Simulation summary

| formula | symmetry | functional | remark | DOS within ~0.2 eV of EF [states/eV per atom] |
|---|---|---|---|---|
| Nb3Si | Pm-3m, no. 221 | r²SCAN | doubtful | 0.878 |